Simulation summary

Q: What does GFN1-xTB (tight binding) give for orthorhombic Al₃BP₄ (space group Amm2, No. 38)?
A: The atomic volume is 19 A^3/atom.